Relaxed structures from a DFT study of interstitial O near the interface of ZrO2/SiO2 on Si(001)

They can include metastable forms and reference structures, such as a clean host or a free molecule. Learned potentials proposed many of the starting structures, and made any amorphous part.

A periodic cell (H4O131Si122Zr33), relaxed in r2SCAN:
290
Lattice="10.8885 0 0 0 10.8885 0 1.0815 -0.3679 38.1182" pbc="T T T"
O 2.904 2.645 0.276
Si 4.092 3.768 0.272
O 8.376 8.077 0.274
Si 9.508 9.248 0.287
Si 2.033 7.03 0.365
Si 4.167 9.331 0.449
Si 1.762 1.507 0.487
Si 7.171 7.024 0.52
Si 7.535 1.705 0.578
Si 9.161 3.474 0.849
Si 0.317 8.147 1.567
Si 5.715 2.699 1.653
Si 3.096 5.423 1.671
Si 8.386 5.435 1.748
Si 0.215 2.681 1.813
Si 5.673 8.191 1.837
Si 2.965 10.842 1.762
Si 8.532 10.855 1.756
Si 1.658 4.105 3.042
Si 9.879 6.773 3.01
Si 4.388 1.313 3.059
Si 7.066 3.992 3.106
Si 4.402 6.724 3.136
Si 1.617 9.449 3.072
Si 7.104 9.539 3.116
Si 9.856 1.239 3.208
Si 3.009 2.694 4.392
Si 0.296 5.423 4.432
Si 2.996 8.099 4.438
Si 8.486 8.121 4.403
Si 5.727 -0.02 4.47
Si 8.45 2.643 4.475
Si 5.766 5.406 4.505
Si 0.347 10.794 4.522
Si 1.685 1.338 5.816
Si 7.073 1.324 5.841
Si 4.356 4.033 5.799
Si 9.815 4.051 5.798
Si 1.635 6.773 5.812
Si 7.136 6.782 5.819
Si 4.355 9.483 5.805
Si 9.812 9.461 5.825
Si 3.018 -0.028 7.189
Si 8.447 -0.048 7.162
Si 0.289 2.685 7.163
Si 5.71 2.689 7.175
Si 3.003 5.42 7.153
Si 8.466 5.404 7.189
Si 0.277 8.11 7.189
Si 5.733 8.133 7.17
Si 9.795 1.32 8.519
Si 7.068 4.045 8.532
Si 1.646 4.067 8.517
Si 4.364 6.762 8.529
Si 1.636 9.484 8.53
Si 7.1 9.495 8.536
Si 4.381 1.334 8.555
Si 9.81 6.766 8.567
Si 11.127 -0.067 9.872
Si 5.759 -0.021 9.897
Si 3.022 2.735 9.877
Si 8.413 2.666 9.887
Si 0.282 5.4 9.908
Si 5.716 5.402 9.904
Si 3.015 8.139 9.89
Si 8.434 8.13 9.918
Si 1.623 1.34 11.12
Si 9.745 4.049 11.228
Si 4.413 9.501 11.232
Si 7.085 1.319 11.322
Si 4.379 4.062 11.315
Si 1.645 6.78 11.251
Si 7.049 6.777 11.267
Si 9.766 9.496 11.308
Si 3.03 0.05 12.45
Si 11.111 2.618 12.474
Si 8.398 5.421 12.622
Si 3.02 5.476 12.643
Si 11.167 8.129 12.619
Si 8.382 -0.078 12.735
Si 5.736 2.688 12.704
Si 5.731 8.147 12.668
Si 1.574 4.011 13.748
Si 1.72 9.572 13.782
Si 4.331 1.283 13.988
Si 9.824 1.295 13.971
Si 9.783 6.782 13.98
Si 7.06 4.088 14.079
Si 4.297 6.894 14.085
Si 7.044 9.448 14.192
Si 2.662 2.492 15.116
Si 10.988 5.15 15.125
Si 0.597 0.146 15.196
Si 8.768 2.933 15.252
Si 3.317 8.744 15.277
Si 5.142 10.366 15.293
Si 5.881 5.739 15.359
Si 8.28 7.82 15.502
O 1.612 1.349 15.631
O 9.896 4.045 15.711
O 7.105 6.729 15.793
H 0.897 5.778 16.2
O 3.051 3.324 16.448
O 8.208 2.167 16.576
O 11.225 10.206 16.582
H 5.433 -0.095 16.691
O 5.106 5.416 16.75
O 2.519 8.627 16.73
O 8.939 8.108 16.974
Si 1.306 9.339 17.583
O 6.495 3.585 17.874
Si 2.583 3.382 18.006
O 10.027 5.918 17.997
Si 7.863 2.734 18.064
O 1.067 3.996 18.116
Si 5.317 4.657 18.163
Si 9.794 7.507 18.239
O 11.246 8.224 18.258
O 9.23 3.488 18.54
O 2.647 1.895 18.599
O 3.833 4.2 18.665
Si 10.501 4.517 18.697
O 1.975 10.262 18.72
O 7.412 1.551 19.033
O 5.932 5.587 19.326
Si 2.044 0.76 19.571
O 8.999 7.766 19.645
O 11.423 1.255 19.923
O 6.596 10.136 20.034
Si 7.492 0.586 20.323
O 10.719 4.799 20.256
O 9.088 0.287 20.483
O 2.918 0.589 20.906
Si 6.35 5.24 20.861
Si 10.357 1.054 21.106
O 7.799 4.588 21.113
Si 9.171 8.05 21.248
Zr 5.914 8.869 21.395
O 5.257 4.2 21.49
O 6.326 6.714 21.545
O 10.361 9.007 21.573
O 7.043 1.252 21.712
O 3.219 5.79 21.738
O 9.998 2.454 21.906
Zr 9.694 4.511 21.883
O 4.058 8.27 21.893
O 9.297 6.65 22.107
O 7.832 8.644 22.054
O 2.831 3.173 22.198
O 1.479 7.685 22.25
Si 3.864 4.398 22.259
O 11.013 0.324 22.396
Si 2.964 7.215 22.45
O 5.269 10.374 22.653
Zr 3.135 1.061 22.837
O 11.268 4.861 23.204
Zr 11.519 9.257 23.192
Zr 7.55 6.704 23.389
O 2.522 9.985 23.365
Zr 6.545 0.912 23.625
O 4.858 2.023 23.676
O 1.579 1.847 23.821
O 3.821 4.627 23.913
O 6.429 5.086 23.91
Zr 10.393 1.582 24.043
O 8.824 4.927 23.987
O 8.375 2.056 24.069
O 3.303 7.249 24.119
O 5.835 7.7 24.073
Zr 1.814 3.87 24.238
Zr 4.374 9.267 24.249
Zr 10.381 6.072 24.833
O 11.419 7.878 24.778
O 10.581 10.648 24.814
O 8.681 7.52 24.855
O 6.202 10.201 24.968
Zr 7.48 3.68 25.133
Zr 4.981 5.998 25.075
O 3.68 0.361 25.164
O 10.944 3.141 25.326
O 6.551 1.737 25.638
O 1.337 5.516 25.569
Zr 4.495 2.268 25.832
O 2.669 3.081 25.999
O 5.552 4.077 26.021
Zr 2.096 7.35 26.149
O 3.679 8.801 26.155
O 6.635 6.353 26.418
O 3.72 6.057 26.642
O 8.541 9.822 26.617
O 9.716 6.058 26.7
Zr 6.745 -0.174 26.875
Zr 8.234 7.659 26.881
Zr 10.461 10.478 26.904
O 1.423 0.842 26.962
O 7.947 3.822 27.036
O 1.24 9.174 26.998
O 9.864 1.53 27.125
Zr 2.973 10.512 27.051
Zr 0.886 2.793 27.259
O 4.673 0.933 27.455
O 6.417 8.893 27.703
Zr 6.435 4.983 28.001
O 9.918 8.012 28.133
O 1.84 6.91 28.202
O 7.23 1.193 28.311
O 10.339 3.997 28.313
O 4.846 3.73 28.538
O 2.189 3.806 28.471
Zr 8.852 2.545 28.56
Zr 3.307 5.5 28.669
O 7.949 6.27 28.663
Zr 9.885 5.929 28.891
O 5.145 6.453 29.017
O 2.727 9.768 29.036
O 10.571 10.418 28.974
Zr 11.658 8.575 29.121
Zr 5.541 1.928 29.332
O 11.665 1.95 29.472
O 7.224 3.53 29.545
Zr 5.699 8.411 29.576
O 5.37 -0.288 29.828
O 3.627 1.604 29.976
O 10.984 6.996 30.276
Zr 2.215 2.99 30.405
O 9.17 1.953 30.473
O 2.798 5.107 30.566
O 7.338 8.311 30.556
Zr 3.537 10.492 30.716
Zr 10.844 0.536 30.753
O 9.431 4.76 30.861
O 11.627 9.409 31.014
O 4.392 8.582 31.124
O 5.756 2.552 31.388
Zr 7.8 3.309 31.574
O 1.821 0.936 31.791
O 11.778 3.734 31.881
Si 10.433 4.607 32.112
Si 7.593 8.457 32.145
O 3.423 3.392 32.322
O 6.915 4.985 32.342
Zr 11.041 7.948 32.315
O 9.796 0.064 32.402
O 2.281 7.242 32.452
O 9.039 7.868 32.453
O 2.793 9.783 32.619
O 7.348 9.989 32.586
Si 4.726 2.519 32.653
Zr 2.426 5.209 32.684
O 4.154 0.993 32.768
O 7.73 1.723 32.79
O 11.09 5.89 32.818
O 6.356 7.657 32.913
Si 8.357 0.277 33.073
O 9.461 3.774 33.181
O 4.547 6.018 33.178
Zr 3.858 8.108 33.228
Si 2.641 0.391 33.28
Si 6.183 6.037 33.286
O 5.408 3.076 34.043
O 11.098 8.744 34.166
O 1.708 1.227 34.413
O 8.436 0.139 34.709
O 2.251 5.155 34.654
O 3.417 -0.33 34.809
H 11.487 2.444 34.832
Si 9.533 3.639 34.838
O 6.891 6.029 34.769
O 3.179 7.597 35.053
O 10.942 3.079 35.343
O 8.315 2.734 35.376
O 9.291 5.089 35.466
O 9.052 7.639 35.507
Si 5.254 2.571 35.583
Si 2.231 6.416 35.649
Si 10.618 8.157 35.571
Si 2.765 0.857 35.654
Si 7.852 1.226 35.724
Si 8.207 6.263 35.678
O 6.232 1.29 35.809
O 3.721 2.15 35.767
O 11.599 6.923 35.965
O 5.561 3.638 36.806
O 10.781 9.234 36.827
O 2.73 5.893 37.122
O 2.239 0.601 37.176
O 8.414 0.807 37.183
O 7.651 6.176 37.217
H 5.915 9.575 37.39
O 4.183 7.828 38.067

A periodic cell (H4O131Si122Zr33), relaxed in r2SCAN:
290
Lattice="10.8885 0 0 0 10.8885 0 1.0815 -0.3679 38.1182" pbc="T T T"
O 2.914 2.493 0.253
Si 4.093 3.622 0.275
O 8.409 7.952 0.306
Si 9.522 9.142 0.338
Si 1.876 1.255 0.446
Si 2.008 6.897 0.364
Si 7.196 6.908 0.548
Si 4.188 9.156 0.459
Si 7.581 1.577 0.585
Si 9.213 3.325 0.871
Si 5.738 2.568 1.642
Si 0.336 8.04 1.597
Si 0.284 2.479 1.734
Si 3.089 5.284 1.657
Si 8.417 5.291 1.747
Si 3.039 10.677 1.815
Si 8.529 10.729 1.798
Si 5.691 8.048 1.868
Si 1.662 3.945 3.013
Si 9.89 6.653 3.017
Si 4.432 1.192 3.08
Si 7.067 3.88 3.107
Si 4.39 6.589 3.139
Si 1.633 9.333 3.104
Si 7.102 9.414 3.146
Si 9.872 1.137 3.202
Si 3.027 2.575 4.39
Si 0.312 5.285 4.416
Si 8.499 8.001 4.414
Si 8.463 2.54 4.473
Si 5.766 5.287 4.507
Si 3.005 7.975 4.455
Si 0.359 10.695 4.531
Si 5.748 10.756 4.502
Si 1.698 1.234 5.823
Si 4.362 3.919 5.805
Si 9.825 3.945 5.801
Si 1.64 6.645 5.812
Si 7.138 6.67 5.822
Si 4.362 9.371 5.819
Si 9.822 9.355 5.828
Si 7.098 1.219 5.853
Si 0.302 2.586 7.168
Si 5.724 2.585 7.178
Si 3.014 5.31 7.16
Si 8.475 5.301 7.191
Si 0.289 8.001 7.184
Si 5.747 8.029 7.178
Si 8.466 10.737 7.172
Si 3.028 10.756 7.197
Si 9.808 1.225 8.526
Si 7.075 3.948 8.535
Si 1.653 3.971 8.527
Si 4.372 6.664 8.533
Si 1.641 9.383 8.529
Si 7.109 9.401 8.543
Si 4.389 1.24 8.559
Si 9.814 6.672 8.569
Si 3.032 2.644 9.885
Si 8.423 2.576 9.888
Si 0.29 5.314 9.912
Si 5.726 5.311 9.906
Si 3.025 8.049 9.891
Si 8.444 8.042 9.924
Si 11.14 10.729 9.875
Si 5.77 10.781 9.901
Si 1.631 1.251 11.126
Si 9.748 3.967 11.23
Si 4.416 9.422 11.232
Si 7.094 1.238 11.325
Si 4.387 3.979 11.319
Si 1.652 6.7 11.252
Si 7.053 6.693 11.269
Si 9.776 9.414 11.312
Si 3.04 -0.028 12.46
Si 11.115 2.538 12.473
Si 8.404 5.344 12.624
Si 3.031 5.403 12.642
Si 11.18 8.055 12.623
Si 5.748 2.612 12.709
Si 5.735 8.073 12.662
Si 8.394 10.736 12.736
Si 1.578 3.941 13.738
Si 1.721 9.504 13.796
Si 4.339 1.216 13.995
Si 9.825 1.229 13.979
Si 9.788 6.713 13.977
Si 7.061 4.023 14.088
Si 4.296 6.836 14.083
Si 7.047 9.378 14.183
Si 2.669 2.437 15.114
Si 10.998 5.085 15.117
Si 0.603 0.094 15.201
Si 8.773 2.876 15.259
Si 3.322 8.69 15.293
Si 5.153 10.3 15.296
Si 5.884 5.692 15.352
Si 8.287 7.762 15.491
O 1.624 1.293 15.634
O 9.909 3.982 15.715
O 7.12 6.664 15.797
H 0.913 5.713 16.188
O 3.046 3.294 16.437
O 8.216 2.132 16.598
O 11.233 10.168 16.596
O 5.081 5.408 16.739
H 5.456 10.722 16.693
O 2.537 8.604 16.76
O 8.947 8.082 16.958
Si 1.315 9.314 17.602
O 6.526 3.628 17.846
Si 2.589 3.359 17.996
O 10.027 5.9 17.984
Si 7.866 2.744 18.066
O 1.078 3.982 18.128
Si 5.315 4.659 18.151
Si 9.796 7.489 18.229
O 11.252 8.196 18.27
O 2.651 1.869 18.583
O 9.241 3.475 18.554
O 3.843 4.17 18.656
Si 10.51 4.51 18.695
O 1.959 10.244 18.75
O 7.362 1.601 19.056
O 5.905 5.601 19.318
Si 2.031 0.76 19.573
O 8.992 7.763 19.629
O 11.414 1.284 19.906
O 6.576 10.177 20.036
Si 7.473 0.624 20.331
O 10.715 4.822 20.253
O 9.072 0.334 20.46
O 2.893 0.622 20.92
Si 6.319 5.281 20.858
Si 10.341 1.1 21.084
O 7.773 4.642 21.119
Si 9.158 8.084 21.226
Zr 5.89 8.917 21.394
O 5.231 4.246 21.502
O 6.289 6.759 21.532
O 10.335 9.063 21.54
O 7.045 1.279 21.731
O 3.197 5.842 21.74
O 9.971 2.499 21.887
Zr 9.672 4.563 21.87
O 4.026 8.332 21.878
O 7.816 8.675 22.031
O 9.29 6.698 22.106
O 2.799 3.23 22.202
O 1.451 7.742 22.228
Si 3.837 4.45 22.268
O 10.998 0.382 22.381
Si 2.935 7.274 22.435
O 5.26 10.425 22.656
Zr 3.099 1.129 22.846
O 11.228 4.909 23.203
Zr 11.487 9.316 23.163
Zr 7.525 6.76 23.37
O 2.487 10.04 23.362
Zr 6.518 0.972 23.64
O 4.839 2.091 23.663
O 1.542 1.919 23.828
O 3.79 4.682 23.923
O 6.393 5.15 23.916
Zr 10.358 1.666 24.014
O 8.785 4.99 23.986
O 5.807 7.767 24.047
O 8.338 2.142 24.069
O 3.271 7.312 24.104
Zr 1.775 3.942 24.249
Zr 4.345 9.328 24.229
O 11.369 7.947 24.75
O 10.517 -0.158 24.786
Zr 10.333 6.137 24.833
O 8.631 7.588 24.845
O 6.138 10.278 25
O 3.633 0.455 25.129
Zr 7.438 3.756 25.134
Zr 4.95 6.077 25.072
O 10.903 3.211 25.33
O 6.515 1.82 25.645
O 1.298 5.596 25.558
Zr 4.459 2.358 25.817
O 2.629 3.163 26.019
O 5.506 4.16 26.044
Zr 2.046 7.445 26.114
O 3.632 8.886 26.123
O 6.583 6.442 26.426
O 3.678 6.16 26.629
O 8.48 9.924 26.605
O 9.674 6.139 26.695
Zr 6.681 -0.091 26.91
O 1.361 0.933 26.939
Zr 8.187 7.751 26.876
Zr 10.403 10.577 26.863
O 7.895 3.927 27.043
O 1.185 9.274 26.95
Zr 2.924 10.611 26.995
O 9.808 1.626 27.145
Zr 0.846 2.889 27.277
O 4.598 1.041 27.45
O 6.391 8.971 27.728
Zr 6.389 5.083 28.025
O 9.874 8.11 28.103
O 1.774 7.005 28.161
O 7.158 1.305 28.33
O 10.293 4.104 28.328
Zr 8.779 2.674 28.537
O 2.145 3.953 28.48
O 4.795 3.834 28.597
Zr 3.268 5.638 28.637
O 7.915 6.365 28.661
Zr 9.856 6.055 28.896
O 2.76 9.788 28.945
O 10.514 10.501 28.936
O 5.113 6.558 29.015
Zr 11.643 8.691 29.081
Zr 5.481 2.025 29.379
O 11.692 2.061 29.425
O 7.183 3.646 29.586
Zr 5.671 8.5 29.615
O 5.317 -0.205 29.795
O 3.577 1.683 30.07
O 10.953 7.175 30.271
O 9.159 2.069 30.447
Zr 2.199 3.162 30.407
Zr 10.765 0.676 30.644
O 2.77 5.328 30.552
O 7.325 8.417 30.564
Zr 3.491 10.489 30.665
O 9.39 4.922 30.867
O 0.888 9.601 30.933
O 4.376 8.722 31.177
O 5.77 2.584 31.452
Zr 7.795 3.438 31.618
O 1.593 1.278 31.843
O 11.79 3.975 31.818
Si 10.435 4.812 32.095
Si 7.594 8.578 32.153
O 9.796 0.01 32.271
O 3.474 3.636 32.277
Zr 11.056 8.186 32.319
O 6.82 5.067 32.401
O 9.057 8.026 32.438
Zr 2.476 5.511 32.622
O 2.253 7.522 32.572
O 7.323 10.118 32.579
Si 4.695 2.68 32.682
O 2.742 10.029 32.658
O 7.867 1.828 32.819
O 11.088 6.109 32.783
O 4.004 1.21 32.857
O 6.396 7.771 32.94
Si 8.42 0.336 33.036
Si 2.448 0.677 33.084
O 9.506 3.93 33.165
O 4.487 6.249 33.252
Si 6.123 6.183 33.321
Zr 3.787 8.425 33.56
O 5.392 3.143 34.091
O 11.064 8.795 34.234
O 8.662 0.132 34.643
O 1.948 0.747 34.603
O 2.132 5.123 34.614
Si 9.693 3.778 34.821
O 6.78 6.141 34.824
H 1.052 3.981 35.004
O 3.976 9.97 35.002
O 11.182 3.386 35.234
O 3.012 7.548 35.171
O 9.193 5.173 35.41
O 8.73 2.672 35.459
O 8.958 7.716 35.545
Si 3.166 0.308 35.635
Si 5.384 2.451 35.565
Si 10.547 8.157 35.603
Si 8.136 1.202 35.703
O 6.532 1.332 35.693
O 4.001 1.688 35.74
Si 2.082 6.342 35.679
Si 8.123 6.328 35.697
O 11.444 6.841 35.956
O 5.552 3.514 36.814
O 10.782 9.176 36.891
O 2.587 5.784 37.138
O 2.569 0.148 37.163
O 8.562 0.685 37.175
O 7.618 6.148 37.245
H 5.931 9.416 37.407
O 4.194 7.662 38.063

A periodic cell (H4O131Si122Zr33), relaxed in r2SCAN:
290
Lattice="10.8885 0 0 0 10.8885 0 1.0815 -0.3679 38.1182" pbc="T T T"
O 2.887 2.756 0.172
O 8.358 8.15 0.243
Si 4.063 3.883 0.312
Si 9.498 9.309 0.329
Si 1.629 1.751 0.448
Si 2.022 7.061 0.424
Si 7.234 7.012 0.524
Si 4.123 9.402 0.454
Si 7.535 1.811 0.582
Si 9.208 3.592 0.64
Si 2.853 0.07 1.65
Si 0.269 8.168 1.592
Si 5.702 2.798 1.673
Si 8.501 0.049 1.762
Si 8.33 5.406 1.819
Si 3.055 5.479 1.76
Si 5.658 8.217 1.778
Si 0.13 2.778 1.885
Si 4.298 1.399 3.007
Si 9.803 6.811 3.034
Si 1.557 9.552 3.041
Si 1.584 4.173 3.106
Si 7.053 9.595 3.088
Si 9.808 1.319 3.235
Si 6.95 4.123 3.184
Si 4.368 6.824 3.164
Si 5.648 0.047 4.423
Si 2.95 2.754 4.412
Si 2.937 8.207 4.426
Si 8.422 8.183 4.407
Si 0.276 -0.035 4.532
Si 8.37 2.729 4.476
Si 0.234 5.505 4.476
Si 5.667 5.481 4.567
Si 1.626 1.388 5.827
Si 7.001 1.383 5.819
Si 4.271 4.097 5.838
Si 9.752 4.11 5.815
Si 1.587 6.862 5.819
Si 7.076 6.851 5.842
Si 9.753 9.514 5.834
Si 4.305 9.561 5.804
Si 2.967 0.032 7.201
Si 8.378 0.012 7.152
Si 0.231 2.742 7.171
Si 5.653 2.745 7.178
Si 2.926 5.486 7.172
Si 8.409 5.465 7.204
Si 0.222 8.173 7.202
Si 5.678 8.204 7.177
Si 9.732 1.375 8.518
Si 1.577 4.129 8.532
Si 7.013 4.097 8.54
Si 4.308 6.823 8.533
Si 1.584 9.542 8.541
Si 7.043 9.561 8.544
Si 4.329 1.394 8.565
Si 9.759 6.822 8.579
Si 5.705 0.036 9.911
Si 11.068 -0.009 9.874
Si 8.359 2.719 9.895
Si 2.967 2.796 9.879
Si 5.66 5.458 9.906
Si 11.11 5.454 9.927
Si 2.962 8.191 9.9
Si 8.38 8.19 9.92
Si 1.573 1.393 11.118
Si 9.694 4.096 11.24
Si 4.364 9.547 11.242
Si 7.036 1.37 11.332
Si 4.327 4.115 11.318
Si 1.594 6.83 11.263
Si 7 6.828 11.268
Si 9.715 9.548 11.313
Si 2.977 0.097 12.447
Si 11.068 2.666 12.48
Si 8.348 5.471 12.623
Si 11.116 8.181 12.625
Si 8.335 -0.03 12.744
Si 5.684 2.736 12.706
Si 2.971 5.521 12.652
Si 5.687 8.19 12.679
Si 1.534 4.049 13.762
Si 1.676 9.616 13.788
Si 4.285 1.32 13.984
Si 9.789 1.335 13.975
Si 9.738 6.825 13.985
Si 7.019 4.131 14.077
Si 4.259 6.924 14.095
Si 7.004 9.492 14.205
Si 2.624 2.521 15.119
Si 10.944 5.192 15.127
Si 0.559 0.187 15.207
Si 8.732 2.978 15.239
Si 3.278 8.775 15.268
Si 5.094 10.405 15.294
Si 5.85 5.769 15.366
Si 8.238 7.854 15.509
O 1.57 1.39 15.662
O 9.85 4.091 15.731
O 7.058 6.772 15.817
H 0.846 5.819 16.209
O 3.049 3.336 16.459
O 8.171 2.203 16.564
O 11.189 10.24 16.599
H 5.37 -0.052 16.695
O 2.476 8.637 16.726
O 5.11 5.41 16.774
O 8.902 8.114 16.997
Si 1.272 9.354 17.573
Si 2.574 3.388 18.006
O 6.463 3.552 17.956
O 10.014 5.924 18.028
Si 7.853 2.727 18.063
O 1.053 3.99 18.121
Si 5.299 4.651 18.181
Si 9.77 7.514 18.242
O 11.212 8.249 18.275
O 2.649 1.904 18.617
O 9.213 3.487 18.555
O 3.811 4.213 18.689
Si 10.488 4.511 18.69
O 1.962 10.259 18.721
O 7.461 1.503 19.015
O 5.918 5.579 19.357
Si 2.05 0.752 19.563
O 8.98 7.748 19.668
O 11.438 1.25 19.951
O 6.637 10.092 20.023
Si 7.523 0.552 20.306
O 10.717 4.768 20.262
O 9.111 0.244 20.515
O 2.932 0.557 20.899
Si 6.357 5.193 20.871
Si 10.379 1.018 21.128
O 7.808 4.548 21.135
Si 9.171 8.004 21.265
Zr 5.945 8.809 21.348
O 5.276 4.142 21.508
O 6.333 6.659 21.583
O 10.361 8.955 21.608
O 7.051 1.222 21.69
O 3.243 5.731 21.761
O 10.019 2.408 21.947
Zr 9.71 4.464 21.879
O 4.102 8.214 21.996
O 9.299 6.604 22.128
O 7.827 8.598 22.078
O 2.835 3.125 22.218
Si 3.885 4.336 22.277
O 1.506 7.636 22.257
O 11.041 0.274 22.411
Si 2.98 7.147 22.48
O 5.317 10.301 22.622
Zr 3.142 1.004 22.824
O 11.286 4.818 23.216
Zr 11.533 9.202 23.202
Zr 7.56 6.636 23.409
O 2.536 9.934 23.367
Zr 6.571 0.85 23.592
O 4.884 1.963 23.65
O 1.599 1.783 23.838
O 3.847 4.55 23.938
O 6.442 5.014 23.942
O 8.839 4.865 24.008
Zr 10.414 1.509 24.07
O 8.396 1.988 24.072
O 3.31 7.159 24.148
O 5.856 7.605 24.145
Zr 1.823 3.807 24.237
Zr 4.406 9.182 24.203
Zr 10.405 5.999 24.848
O 11.438 7.808 24.787
O 10.57 10.557 24.826
O 8.701 7.436 24.888
O 6.243 10.128 24.935
O 3.742 0.292 25.134
Zr 7.497 3.612 25.123
Zr 4.997 5.926 25.11
O 10.962 3.085 25.334
O 6.569 1.669 25.625
O 1.369 5.451 25.577
Zr 4.522 2.208 25.795
O 2.695 3.009 26.009
O 5.57 4.008 26.071
O 3.683 8.739 26.115
Zr 2.103 7.291 26.152
O 6.661 6.283 26.471
O 8.566 9.746 26.626
O 3.741 6.014 26.689
O 9.782 6.002 26.74
Zr 6.771 -0.25 26.833
O 1.428 0.744 26.828
Zr 8.281 7.578 26.906
Zr 10.488 10.391 26.922
O 7.975 3.776 27.024
O 1.255 9.103 27.014
Zr 3.004 10.458 26.986
O 9.895 1.449 27.108
Zr 0.949 2.708 27.263
O 4.677 0.893 27.444
O 6.443 8.82 27.683
Zr 6.452 4.923 28.036
O 1.814 6.834 28.222
O 9.95 7.969 28.161
O 7.24 1.116 28.287
O 2.215 3.821 28.449
O 10.384 3.92 28.353
Zr 8.86 2.496 28.47
O 4.857 3.672 28.628
Zr 3.322 5.495 28.685
O 8.027 6.155 28.707
Zr 9.976 5.896 28.924
O 2.866 9.596 28.94
O 5.178 6.407 29.05
O 10.602 10.366 29.055
Zr 0.833 8.556 29.15
O 1.037 1.752 29.271
Zr 5.574 1.832 29.331
O 7.252 3.455 29.527
Zr 5.746 8.387 29.551
O 5.366 10.5 29.808
O 3.704 1.464 30.012
Zr 2.347 2.928 30.325
O 11.025 7.049 30.346
O 9.23 1.892 30.378
O 7.384 8.283 30.536
O 2.822 5.03 30.61
Zr 10.913 0.669 30.737
Zr 3.48 10.323 30.672
O 9.548 4.625 30.951
O 1.155 9.464 31.009
O 4.442 8.531 31.149
O 5.794 2.538 31.417
O 11.563 2.936 31.519
Zr 7.853 3.322 31.508
O 2.054 0.855 31.771
Si 10.629 4.12 32.028
Si 7.734 8.586 32.081
O 7.113 5.059 32.203
O 3.439 3.292 32.296
O 9.9 0.173 32.433
Zr 11.213 8.084 32.375
O 9.228 8.164 32.368
O 7.42 10.129 32.432
O 11.733 5.251 32.48
O 2.513 7.251 32.541
Si 4.827 2.567 32.721
Zr 3.006 5.276 32.736
O 7.841 1.831 32.801
O 6.614 7.724 32.977
O 3.157 9.866 32.993
Si 8.426 0.358 33.078
Si 2.771 0.529 33.202
O 4.319 1.091 33.156
O 4.892 6.037 33.203
O 10.932 6.202 33.224
Zr 4.134 8.124 33.249
O 9.835 3.61 33.346
Si 6.548 6.078 33.282
O 5.418 3.364 34.025
O 11.252 8.904 34.193
O 1.921 0.878 34.491
O 2.505 5.263 34.642
O 8.29 0.154 34.7
O 7.341 5.898 34.675
Si 10.048 3.5 34.986
O 3.523 7.645 35.088
O 11.567 2.955 35.346
O 8.845 2.568 35.511
O 9.352 7.538 35.457
O 3.524 2.575 35.551
Si 5.144 2.847 35.574
O 9.719 4.959 35.582
Si 10.827 8.25 35.598
O 6.249 1.64 35.703
Si 1.992 2.002 35.666
Si 8.595 6.129 35.697
Si 2.494 6.504 35.678
Si 7.86 1.301 35.757
O 1.024 7.109 35.959
O 5.465 3.849 36.824
O 10.845 9.304 36.863
O 1.914 1.269 37.112
O 2.881 5.896 37.138
O 8.182 0.793 37.25
O 7.896 6.081 37.164
H 10.798 3.651 37.443
H 5.849 9.601 37.355
O 4.121 7.896 38.102
